Simulation summary

| Compound | Symmetry | Case | Method | Remark | Relative energy taking the C2/m atomic ordering with 56% unlike-species pairs as zero [meV per atom] |
|---|---|---|---|---|---|
| BiSbSeTe2 | C2/m | C2/m order with 67% unlike pairs | revPBE | doubtful: it includes the strain energy of another functional's geometry | 0.233 |